Computed values

rVV10 gives MgTe [R-3m, #166] (uniaxially strained by -2% along [11-20]) a lowest zone-centre optic mode frequency (negative when imaginary) of 58.58 cm⁻¹.